Calculated properties

DFT-HSE06 gives a Ge-for-W substitution in ZnWO4 (zinc tungstate) (space group P2/c) (substituted fraction x = 1/4) (remark: doubtful: it includes the strain energy of another functional's geometry) a substitution energy E_sub of 6.21 eV.
MS-PBEl gives an As-for-Si substitution in stishovite (silicon dioxide) (substituted fraction x = 1/8) (remark: doubtful: it includes the strain energy of another functional's geometry) a substitution energy E_sub of 6.77 eV.